Calculated properties

compound, case, functional, remark, result
single gas-phase pair of neutral Cr and As atoms, "lowest electronic state found, head-on collision, vs. center-of-mass energy", scalar-relativistic MP2, "not checked against measurements; less sure, as one determinant describes the pair poorly", internuclear separation at closest approach for E = 10 eV 1.491 Å
amidinate ligand transfer to the Ru(0001) surface (AlH2(Me-amd)* → AlH2* + Me-amd*), "Me-amd: N,N'-dimethylacetamidinate", r2SCAN+rVV10//rev-vdW-DF2, the same calculation in rev-vdW-DF2 missed its lab check, activation energy from the adsorbed reactant 0.55 eV; transition-state energy relative to the gas-phase reactant -3.55 eV
one adsorbed Zn atom on the bare (10-10) surface of AlN, unreacted adsorbed state, rev-vdW-DF2, the same calculation in r2SCAN+rVV10 missed its lab check, energy required to remove the adatom from the surface to vacuum as a free atom 0.75 eV
second intermediate in the aqueous cleavage of the Si-O bond of Si(CH3)(OH)2-OH (a cluster model of a low-k organosilicate) by HF with H3O⁺, "3 further explicit waters, etchant at 1 mol/L, its parts already together, associative path; at this point: adduct", B3LYP-D4/C-PCM, -, distance between the central Si and the leaving O 1.972 Å; Si–F distance to the incoming group 1.707 Å; angle between the newly formed bond and the leaving-group bond 175 degrees
amorphous InGaZnO4 with a low mass density of 5.24 g cm⁻³, "O atom (bonded to 2 In and 2 Zn; 3.96 Å from the defect) at an O vacancy (charge 0; the missing O was bonded to 2 In and 2 Zn; nearest metals In at 1.5 Å, Zn at 2.3 Å, In at 2.3 Å, Zn at 3.3 Å and Ga at 3.4 Å)", LAK on r2SCAN geometries, such values missed their lab check; a learned potential made the glass, ¹⁷O NMR quadrupolar coupling parameter C_Q 3.84 MHz
gas-phase ion-pair formation e⁻ + GaMe2(acac) → GaMe2⁺ + acac⁻ + e⁻, acac: acetylacetonato, B2GP-PLYP-D3(BJ)//ωB97X-D3(BJ), not checked against measurements, 0 K thermochemical limit for the reaction 7.93 eV
the gas-phase protolysis Si(CH3)4 + HCl → SiCl(CH3)3 + CH4, -, ωB97X-D3(BJ), -, ΔS_rxn at 298 K and 1 bar 7.2 J/(mol K); zero-point energy correction to the reaction enthalpy 8.0 kJ/mol
polar o-HfO2 with 6.25% of the cations replaced by Al and 1.56% of the O sites left vacant as compensation, "(001) film, in-plane biaxial strain +2%, a single quasi-random Hf30Al2O63 configuration", r2SCAN+rVV10, not checked against measurements, unit-cell edge length a 5.327 Å; b-axis length 5.098 Å; lattice parameter c 4.979 Å
reaction HI* → H* + I* on Al/Ni-terminated NiAl(110) precovered with 10.7 O per nm², surface cell area 0.94 nm², harmonic transition-state theory on r2SCAN+rVV10//rev-vdW-DF2, the same calculation in rev-vdW-DF2 missed its lab check on clean surfaces' barriers; the surface itself rearranges; an adsorbed state may be short-lived; the saddle is mainly another motion than the bond's breaking, "log10(k1/s⁻¹), forward step, T = 200 °C 10.9; log10(k1/s⁻¹), forward step, T = 300 °C 11.3; log10(k1/s⁻¹), forward step, T = 400 °C 11.6"
β-Si3N4(0001) bearing 6.0 NH2 groups and 6.0 NH groups per nm², "reaction N-MoCl4* + NH3 → N-MoCl3(NH2)* + HCl (co-reactant's ligand exchange; following N-H* + MoCl5 → N-MoCl4* + HCl; the grafted Mo is bonded to one N of the surface; one surface proton has also moved), 1.50 nm² surface cell", rev-vdW-DF2//r2SCAN+rVV10, not checked against measurements, "pre-reaction adsorption energy, negative when bound -0.80 eV"
Al(EtCp)(CH3)2 adsorbed on Al-terminated RuAl(100), -, optB88-vdW//rev-vdW-DF2, the same calculation in rev-vdW-DF2 missed its lab check, "binding energy to the surface (negative if bound) -1.83 eV; E_f [reference phases: Al(s), CH4(g), H2(g)] 6.16 eV"
gas-phase ion-pair dissociation e⁻ + SF3Cl → SF3⁺ + Cl⁻ + e⁻, -, PBE0-D3(BJ)//ωB97X-D3(BJ), not checked against measurements, 0 K thermochemical limit for the reaction 7.27 eV